{"formula": "Mn replacing Si at a (110) twin boundary in NiSi (MnP-type)", "case": "2.94 solute atoms per nm²", "xc": "r2SCAN + Landauer transport", "remark": "this method missed its lab check on pure metals' clean boundaries; what a magnetic solute adds depends strongly on the functional; may not be converged", "AR_↑ [fΩ m²]": 3.23, "RA_↓ [fΩ m²]": 3.37}
{"formula": "aqueous oxidation of the Si-H bond of Si(SiH3)(NH2)(OH)-H (a cluster model of silicon with nitrogen) by HO2⁻", "case": "3 further explicit waters, etchant at 1 mol/L, multistep oxidation", "xc": "DLPNO-CCSD(T)/CBS//B3LYP-D4 plus ωB97M-V/SMD solvation", "remark": "this method missed its lab check; the change with temperature is unreliable; probably overstates the barrier, as another protonated group would leave first", "log10 of the pseudo-first-order Eyring rate constant per bond in s⁻¹ at 80 °C and 1 mol/L etchant": 5.8}
{"formula": "(0001) surface of ruthenium with every fcc hollow occupied by one hydrogen atom", "case": "surface Ru atom (bonded to 2 H and 9 Ru, and to 2 C of the adsorbate; 0.2 Å above the adsorbate-free surface's top heavy atom) beside reacted C2H2 (turned into C2H3 (with H from the slab, on Ru)), coverage 0.99 per nm²", "xc": "r2SCAN+rVV10", "remark": "other products may be lower", "length of the Ru–H bond [Å]": 1.83, "d_min(Ru–Ru) [Å]": 2.66, "largest bonded Ru–Ru distance [Å]": 2.75, "closest Ru–C contact distance to the adsorbate [Å]": 2.17, "longest Ru–C bond length to the adsorbate [Å]": 2.30}
{"formula": "Si(110) with H termination away from the reaction site", "case": "reaction SiH2CH3* → SiH* + CH4(g) (elimination from an adsorbed fragment; the group's CH3 leaves with one of its own H atoms) at two bonded surface atoms (Ge-SiH2CH3 and Ge-H), 1.25 nm² cell", "xc": "ωB97M-V//r2SCAN+rVV10 with a CCSD(T) cluster correction", "remark": "not checked against measurements", "energy of reaction to the separated products [eV]": 1.99, "ΔEr to the adsorbed product state, prior to desorption [eV]": 1.82, "desorption energy of the gaseous product [eV]": 0.17}
{"formula": "the aqueous cleavage of the Zn-O bond of Zn(OH)(H2O)2-OZn(OH)(H2O)2 (a cluster model of an oxide of In, Ga, Zn or Sn, such as IGZO or ITO) by H2O2 (keeping its O-O bond)", "case": "3 further explicit waters, etchant at 1 mol/L, a path on which the metal first binds the new group", "xc": "LC-ωPBE-D3(BJ)/SMD//B3LYP-D4", "remark": "this method missed its lab check; the change with temperature is unreliable; the metal has fewer neighbors than in many solids, so may react far more easily than its film; the metal may hold too few waters; ωB97M-V's barriers on metals are below measured ones; forms with a further bridge, which can be much lower, were left out", "log10 of the pseudo-first-order Eyring rate constant per bond in s⁻¹ at 80 °C and 1 mol/L etchant": 7.3}
{"formula": "contact between the (110) face of body-centered cubic molybdenum and the (0001) face of TaSi₂ in the C40 structure", "case": "listed from the bottom up, matched at 11:4 surface cells, strained by up to 2.2%, each crystal's close-packed rows turned from the last one's by 11°", "xc": "PBEsol+SOC + Landauer transport", "remark": "the same calculation in r2SCAN missed its lab check on sharp joins of pure metals; an idealized interface", "Sharvin-corrected specific resistance [fΩ m²]": 2.40, "electron reflection coefficient R (mean), bottom Mo side incidence [%]": 80.2, "mean electron reflection probability for incidence from the upper TaSi₂ [%]": 31.7, "ballistic Landauer conductance per unit area [×10¹⁵ S/m²]": 0.2327}
{"formula": "post-reaction complex in the gas-phase reaction of Si(CH₃)₃(OCH₃) with Si(O)(OSiH₃)₃ to give Si(CH₂)(CH₃)₂(OCH₃) and Si(OH)(OSiH₃)₃", "case": "doublet; second reactant: a molecular model of a non-bridging oxygen, which is an Si-O radical; surface modeled: silica", "xc": "r2SCAN-D4//ωB97X-D3(BJ)", "remark": "not checked against measurements", "enthalpy minus the summed enthalpies of the isolated reactants, all at 298 K [kJ mol⁻¹]": -128.8}
{"formula": "3C-SiC", "sg": "F-43m", "case": "B on C's site, 3C polytype, charge +1, spin 1, about C3v symmetry, nucleus: B with 4 Si at 1.93 to 2.02 Å, part of the defect and with the most spin", "xc": "DD-PBE0 on HSE06 geometries", "remark": "the ground state is unsure", "¹¹B isotropic HFCC [MHz]": 5.40, "¹¹B anisotropic hyperfine constant b (A∥ = a + 2b) [MHz]": -10.4, "¹¹B nuclear quadrupole coupling eQV_zz/h [MHz]": -2.01, "spin density integrated over the atom's Voronoi cell [electrons]": 0.572}
{"formula": "H₂(ad) → 2 H(ad) on Rh(111) (EtCp precoverage: 2.5 nm⁻²)", "case": "1.57 nm² cell", "xc": "optB88-vdW//rev-vdW-DF2", "remark": "not checked against measurements; an adsorbed state may be short-lived; it may split as it lands", "energy of reaction with all species adsorbed separately [eV]": -0.61}
{"formula": "a-HfO₂ substrate with 6.7 OH per nm² after the Ru(DMBD)(CO)₃ precursor has reacted to give surface-bound Ru(DMBD)(CO)₂ and free CO", "case": "reaction Ru(dmbd)(CO)2* + H2 → RuH(CO)2(dmbd·H)* (and then RuC8H12O2 leaves to the gas), 1.19 nm² cell", "xc": "ωB97M-V//r2SCAN+rVV10", "remark": "not checked against measurements; one patch of a glass that a learned potential made; the precursor's own reaction is doubtful", "reaction energy with the products still adsorbed and the surface annealed, referenced to the separated reactants [eV]": -0.42, "overall reaction energy, separated reactants to separated products (annealed surface) [eV]": 0.57, "desorption energy of the gaseous by-product [eV]": 0.99}
{"formula": "electron-impact ion-pair formation from gas-phase Ti(NH₂)₄ yielding Ti(NH₂)₃⁺ and NH₂⁻", "xc": "CCSD(T)//ωB97X-D3(BJ)", "remark": "not checked against measurements", "thermodynamic threshold energy at 0 K [eV]": 9.46}
{"formula": "Al(CH₃)₃/Al₃Sc(111) with mixed Al/Sc termination", "xc": "optB88-vdW//rev-vdW-DF2", "remark": "the same calculation in rev-vdW-DF2 missed its lab check on binding energies", "harmonic Gibbs free energy of adsorption at 10 Pa and 200 °C [eV]": 0.23, "harmonic Gibbs free energy of adsorption at 10 Pa and 300 °C [eV]": 0.50, "harmonic Gibbs free energy of adsorption at 10 Pa and 400 °C [eV]": 0.77}
{"formula": "the aqueous cleavage of the Si-C bond of Si(OSiH3)3-CH3 (a cluster model of a low-k organosilicate) by water", "case": "3 further explicit waters, in pure water, an alternative to the lowest path found, associative path", "xc": "LC-ωPBE-D3(BJ)/SMD//B3LYP-D4", "remark": "this method missed its lab check", "ΔG‡ at 25 °C (maximum rise in G from the reactants or any prior minimum) [kJ mol⁻¹]": 208.2}
{"formula": "vacant O site with NH introduced, near the interface of amorphous Al₂O₃ on amorphous InGaZnO₄", "case": "6.4 Å into the amorphous InGaZnO4 from interface 1", "xc": "DFT-r2SCAN", "remark": "one site in one model; the defect moves or rebonds away from this site; a lower structure may be missing; the passivant doesn't stay bonded at the defect; includes a wider rearrangement of the stack; not checked against measurements", "reaction energy of passivation referenced to N₂ and H₂ molecules (exothermic < 0), Fermi level at amorphous InGaZnO₄ mid-gap [eV]": 1.96, "NH₃ passivation energy with H₂ as by-product, negative when exothermic, Fermi level mid-gap in amorphous InGaZnO₄ [eV]": 2.95}
{"formula": "gas-phase reaction PdMe2(cod) → PdMe(cod) + Me", "case": "cod: 1,5-cyclooctadiene", "xc": "r2SCAN-D4//PBE0-D3(BJ)", "remark": "not checked against measurements", "enthalpy of bond dissociation at 298 K [kJ mol⁻¹]": 228.8}
{"formula": "TiAl3", "sg": "I4/mmm", "case": "Ag on Ti's site, rich limits set by the pure elements or spontaneous vacancies, ignoring other compounds", "xc": "DFT-r2SCAN", "remark": "not checked against measurements", "heat of solution of bulk silver at the Ti-rich limit [eV]": 2.27, "heat of solution of bulk silver at the Al-rich limit [eV]": 0.54}
{"formula": "nickel disilicide", "sg": "Fm3̄m", "case": "nickel antisite on the silicon site", "xc": "DFT-r2SCAN", "remark": "the real crystal may never be dilute in its defects", "relaxation volume in a 192-site supercell [Å^3]": -7.9, "minimum interatomic distance between the defect atom and Ni [Å]": 2.50, "Bader charge of the Ni defect atom [e]": -0.10}
{"formula": "a-InGaZnO (In:Ga:Zn = 10:1:1)", "case": "O atom (of a hydroxyl; neighbours Zn at 2.12 Å (which has 4 O), In at 2.19 Å (5 O), In at 2.20 Å (6 O); H at 0.982 Å; 0.98 Å from the defect) at interstitial H (charge +1; as a hydroxyl; nearest metals In at 2.5 Å, In at 2.6 Å, Zn at 2.8 Å, In at 3.1 Å and Ga at 3.3 Å), 1 eV broadening, energy scale calibrated to ZnO's measured peak", "xc": "r2SCAN with a full core hole", "remark": "not checked against measurements; a learned potential made the glass", "absolute height of the 1st of 3 peaks in the oxygen K-edge absorption spectrum [Mb]": 1.23, "σ_abs at O K-edge peak 2 of 3 [Mb]": 1.20, "O K-edge XAS peak height (absolute cross section, 3rd of 3 peaks) [Mb]": 0.79}
{"formula": "C_i near the SiO₂/4H-SiC(11̄00) interface", "case": "0.1 Å into the amorphous SiO2 from interface 1, bonded to 1 C + 1 O + 1 Si at charge +2, bonded to 1 C + 3 Si at charge -2", "xc": "DFT-HSE06", "remark": "one site in one model; a metastable level; includes a wider rearrangement of the stack; this method missed its lab check", "Et − Ev (+1/0), 4H-SiC [eV]": 0.84, "ε(+1/0) relative to the conduction band minimum of 4H-SiC, measured downward [eV]": 2.30, "thermodynamic charge-state transition energy (+1/0) measured from the valence band top of amorphous SiO₂ [eV]": 2.99, "trap level (+1/0) below EC of a-SiO₂ [eV]": 4.48}
{"formula": "gas-phase reaction ZrCl3(NMe2) → ZrCl2(NMe2) + Cl", "xc": "PBE0-D3(BJ)", "remark": "not checked against measurements", "enthalpy of bond dissociation at 298 K [kJ mol⁻¹]": 483.2, "entropy of reaction, ΔS_rxn (T = 298 K, P = 1 bar) [J/(mol K)]": 131}
{"formula": "hydroxylated monoclinic ZrO₂(1̄11) with 4.5 bridging OH nm⁻²", "case": "reaction [C4H9S]* + Hf(NMe2)4 → NMe2* + [C4H9S]Hf(NMe2)3 (Hf(NMe2)4 = tetrakis(dimethylamido)hafnium) at a full inhibitor layer of butanethiol (bound by BuSH + OH* → C4H9S* + H2O; 3.0 per nm²), 1.33 nm² cell", "xc": "rev-vdW-DF2//r2SCAN+rVV10", "remark": "not checked against measurements; in the adsorbed product the ligand only bridges to the surface", "reaction energy from the separated reactants to the adsorbed products [eV]": -0.27}
{"formula": "amorphous In-Ga-Zn oxide (In:Ga:Zn = 5:1:6)", "case": "O atom (bonded to 1 In and 2 Zn; to 1 In and 3 Zn without the defect; 2.78 Å from the defect) at interstitial H (charge -1; as H on metal; nearest metals Zn at 1.7 Å, Zn at 1.8 Å, In at 2.6 Å, In at 2.9 Å and Ga at 3.0 Å)", "xc": "HSE06 on r2SCAN geometries", "remark": "such values missed their lab check; a learned potential made the glass; usually not the lowest form at this charge; the sign means little, as η is near 1", "NQCC C_Q for ¹⁷O [MHz]": 5.25}
{"formula": "a-InGaZnO (In:Ga:Zn = 3:1:2)", "case": "Zn atom (bonded to 4 O; 3.63 Å from the defect) at interstitial H (charge +1; as a hydroxyl; nearest metals Zn at 2.4 Å, In at 2.5 Å, Ga at 2.6 Å, Ga at 2.9 Å and In at 2.9 Å)", "xc": "DFT-r2SCAN", "remark": "such values missed their lab check; a learned potential made the glass; includes a lasting rearrangement of the glass", "C_Q(⁶⁷Zn) [MHz]": 17.7, "η (EFG)": 0.32}
{"formula": "a shorted capacitor of tetragonal (P4mm) KNbO3 (001) between Al(001) electrodes", "case": "17 cation planes thick, ending in KO, fcc Al strained to fit the film, abrupt single-domain model, planes counted from the interface that the polarization points away from", "xc": "r2SCAN+rVV10", "remark": "not checked against measurements; an electrode reconstructed", "average Bader charge of the cations in cation plane 7 [e]": 0.83, "average Bader charge of the cations in cation plane 8 [e]": 2.85, "average Bader charge of the cations in cation plane 9 [e]": 0.83, "average Bader charge of the cations in cation plane 10 [e]": 2.84, "average Bader charge of the cations in cation plane 11 [e]": 0.83, "average Bader charge of the cations in cation plane 12 [e]": 2.83}